DFT results

amorphous Ga-Zn-O with Ga:Zn = 2:1, Zn atom (bonded to 4 O; to 5 O without the defect; 3.87 Å from the defect) at interstitial H (charge -1; as a hydroxyl; nearest metals Ga at 2.2 Å, Ga at 2.2 Å, Zn at 2.4 Å, Ga at 2.9 Å and Ga at 3.1 Å) by r2SCAN meta-GGA (remark: such values missed their lab check; a learned potential made the glass; metals trap two of the electrons) => ⁶⁷Zn quadrupolar coupling constant C_Q 17.1 MHz, electric field gradient asymmetry parameter 0.26
beta-gallium oxide [C2/m, #12], Zn dopant on a Ga site complexed with a Zn dopant on a Ga site, charge -1, spin 1/2, on the Ga site with 4 O at a mean 1.84 Å and the Ga site with 4 O at a mean 1.84 Å, about Cs symmetry, nucleus: Ga with 6 O at 1.95 to 2.02 Å, 3.46 Å from the atom with the most spin by r2SCAN on HSE06 geometries => C_Q(⁶⁹Ga) -11.6 MHz, net unpaired spin inside the atomic Voronoi polyhedron -0.001 electrons